Calculated properties

Crystal; System; Functional; Shortest bond from adsorbate Zn to surface Rh [Å]; Shortest bond from adsorbate C to surface Rh [Å]
ZnMe2 adsorbed on bare Rh(111); coverage 1.01 per nm², reacted: split into ZnCH3 (on Rh) and CH3 (on Rh), 1 Zn-C bond opened; r2SCAN+rVV10; 2.58; 2.23